{"compound": "hydroxylated monoclinic HfO₂ (1̄11) facet with 2.3 terminal OH and 2.3 μ-OH groups per nm²", "system": "Cl atom (bonded to Cl; accepting an H bond from O) of intact adsorbed Cl2, coverage 0.76 per nm²", "method": "r²SCAN+rVV10", "Cl-Cl bond distance [Å]": 2.09, "H···A hydrogen-bond length (accepted from O) [Å]": 2.43, "height h above the top non-H atom of the adsorbate-free slab [Å]": 1.9}